Simulation summary

formula, space group, system, method, remark, result
α-cristobalite SiO2(101) with a single-silanol density of 4.9 nm⁻², -, "reaction O-Ti(C5H5)(NMe2)2* + H2O → O-Ti(C5H5)(NMe2)(OH)* + HNMe2 (co-reactant's ligand exchange; following O-H* + TiCp(NMe2)3 → O-Ti(C5H5)(NMe2)2* + HNMe2; the grafted Ti is bonded to one O of the surface), simulation cell of area 1.63 nm²", r²SCAN+rVV10, -, final length of the Ti-O bond formed in the reaction 1.83 Å; final length of the H-O bond formed in the reaction 0.98 Å
titanium nitride, #225, "ordered alloy with Si substituting for 1 of 8 N atoms, neutral Ti8N7Si cell of symmetry Fm-3m, in tension along [100], other stresses relaxed", DFT-r2SCAN, -, ε_trans along [010] at ε_axial = +15% -2.2 %; ε_trans along [010] at ε_axial = +17.5% -2.5 %; ε_trans along [010] at ε_axial = +20% -2.7 %
AlN (P63mc) with Sn on 6.25% of the Al sites (3.0×10²¹ cm⁻³), -, "periodic array of neutral dopants, at the undoped r2SCAN lattice, no spin-orbit coupling", LAK on r²SCAN geometries, not checked against measurements, mean energy of the majority-spin Sn p level in the conduction band (above the valence band edge) 5.69 eV; bottom of the majority-spin Sn p level in the conduction band (above the valence band edge) 5.26 eV; top of the majority-spin Sn p level in the conduction band (above the valence band edge) 6.24 eV; filling of the majority-spin Sn p level in the conduction band 0.0 %; share on Sn of the majority-spin Sn p level in the conduction band 36 %
A-type lanthanum oxide, -, "vacancy-Hf pair (VLa–HfLa), charge -1, spin 1/2, about C1 symmetry, nucleus: O with 1 Hf at 2.09 Å, 1 O at 2.20 Å and 2 La at 2.41 to 2.56 Å, part of the defect, 2.2 Å from the atom with the most spin", DFT-HSE06, this charge is never the stable one; not fully relaxed, isotropic hyperfine parameter a for ¹⁷O -69.4 MHz; anisotropic ¹⁷O hyperfine coupling constant b (A∥ = a + 2b) -72.9 MHz; ¹⁷O NQCC -7.20 MHz; EFG asymmetry parameter η 0.22; N↑ − N↓ in the atom's Voronoi cell 0.462 electrons; s-orbital spin population in the atom's PAW sphere 0.012 electrons
ZB gallium arsenide, -, "Cd substituting for Ga (CdGa), most stable configuration of each charge state", DFT-HSE06, -, "principal value of the isotropic elastic dipole tensor, P, for q = -1 and EF = E_VBM (positive = expansive) 4.3 eV"
"monoclinic ZrO2(001) after fluorination, with 7.5 F atoms/nm² in bridge sites", -, "C atom (in C3H9Si; bonded to 3 H and Si; C-Si 1.87 Å) of reacted SiMe3Cl (split into C3H9Si (on O) and Cl (on Zr)), 0.93 nm⁻² coverage", HSE06 ΔSCF on r²SCAN+rVV10 geometries, "its lab check passed, but had no case like this; other products may be lower", "C 1s core-level binding energy (CLBE, from the surface's pre-adsorption vacuum level, aligned to one measured peak) 289.58 eV"
"aniline adsorbed on bare tetragonal SrTiO3(001), SrO-ended", -, 0.83 intact molecules per nm², ωB97M-V//r²SCAN+rVV10, the real surface's reconstruction is left out, adsorption energy E_ads (negative = exothermic) -0.94 eV
non-crystalline In–Ga–Zn oxide with [In]:[Ga]:[Zn] = 1:4:1, -, "Ga atom (bonded to 5 O at 1.86 to 2.06 Å), defect-free quenched configuration #4", r²SCAN with semicore states, such values missed their lab check; a learned potential made the glass, gallium-71 quadrupolar coupling C_Q -13.3 MHz
amorphous Ga-Zn-O with Ga:Zn = 5:1, -, "Ga atom (with a share of the trapped electrons; neighbours O at 1.92, 1.94 and 1.97 Å; nearest metal Ga at 2.48 Å; 1.56 Å from the defect) at an O vacancy with one H 2.9 Å away (charge -1; as H on metal; the missing O was bonded to 3 Ga; the metals nearest to the vacant site are Ga at 1.6 Å, Ga at 1.6 Å, Ga at 2.1 Å, Ga at 3.4 Å and Ga at 3.4 Å)", DFT-r2SCAN, a learned potential made the glass; metals trap two of the electrons, increase in s-electron count within the atomic sphere relative to the same atom without the defect 0.14
Ge(111):H (1 H per top Ge), -, "etch step (*Ge)GeHF2 + HCl(g) → *GeH + GeHClF2(g) (HCl breaking the last Ge-Ge back bond), in-plane cell area of 1.25 nm²", transition-state theory on HSE06-D3(BJ)//r²SCAN+rVV10, r2SCAN+rVV10 missed its lab check on barriers, log10 of the forward rate per vacant site (s⁻¹) from the gas at a reactant partial pressure of 1 Torr and 25 °C -20.2; log10 of the forward rate per vacant site (s⁻¹) from the gas at a reactant partial pressure of 1 Torr and 250 °C -10.2; log10 of the forward rate per vacant site (s⁻¹) from the gas at a reactant partial pressure of 1 Torr and 600 °C -4.8; log10 of the rate constant in s⁻¹ for reaction from the adsorbed state at 25 °C -15.4; log10 of the rate constant in s⁻¹ for reaction from the adsorbed state at 250 °C -3.6; log10 of the rate constant in s⁻¹ for reaction from the adsorbed state at 600 °C 2.6
clean InP(110) surface, -, "reaction Mg(C5H5)2(g) → MgC5H5* + C5H5* (dissociative adsorption; MgC5H5 goes to the In atom and C5H5 to the P atom) at two top atoms that face each other across a trough (bare In and bare P), surface supercell of 1.47 nm²", transition-state theory on r²SCAN+rVV10, this method missed its lab check on barriers; a lower path may exist, "log10 k (s⁻¹) for barrier crossing starting from an intermediate, 400 °C 2.3; log10 k (s⁻¹) for barrier crossing starting from an intermediate, 550 °C 4.0; log10 k (s⁻¹) for barrier crossing starting from an intermediate, 700 °C 5.2"
Si-O cleavage by aqueous HF/HCl in a Si(OH)F2-OSi(OH)3 cluster representing SiO2, -, "3 additional explicit water molecules, 1 M preassociated etchant, associative pathway", ωB97M-V/C-PCM//B3LYP-D4, this method missed its lab check, Gibbs free energy change from the separated reactants to the product complex at 25 °C 17.0 kJ mol⁻¹